- Mg₄AuBi₂Sb₃ [Pm]: LDA (remark: doubtful) electronic density of states near the Fermi level (within about 0.2 eV) 0.086 states/eV per atom
- Li₂BiNbSe₆ [P4/m]: PBEsol crystal density 5.173 g/cm^3, ⟨dNN⟩ 2.655 Å, lattice parameter along the a axis 6.902 Å, c lattice constant 5.321 Å, average Bi-site bond length (6 nearest neighbors) 2.810 Å